Calculated properties

| Compound | Space group | Functional | Valence spin splitting [meV] | Valence spin splitting coefficient α [eV Å] | Conduction spin splitting [meV] | Conduction spin splitting coefficient α [eV Å] |
|---|---|---|---|---|---|---|
| Rb3AgTe2 | R-3c | r2SCAN + spin-orbit coupling | 0.00 | 0.00 | 0.00 | 0.00 |